{"formula": "diamond cubic Si", "sg": "Fd-3m", "case": "Sn on Si's site next to interstitial F, charge 0, spin 1/2, about Cs symmetry, nucleus: Si with 4 Si at 2.36 Å, 4.45 Å from the atom with the most spin, mean of 3 alike", "xc": "hybrid DFT (HSE06)", "remark": "this charge is never the stable one; probably depends on the cell's size; the isotropic part lacks core polarization", "isotropic part of the ²⁹Si hyperfine tensor [MHz]": -30.4, "anisotropic HF interaction constant b for ²⁹Si (defined by A∥ = a + 2b) [MHz]": 0.24}